Formula  Symmetry  Case  Method  Remark  Spin polarization P close to the Fermi level [%]
Al4Cu2Co  R-3m, #166  (11-20) face, slab thickness = 5.5 Å  r²SCAN  doubtful  -2.83
FeZn2  I4/mmm  (110) surface, 9.1 Å film  GGA-PBEsol  doubtful  -24.54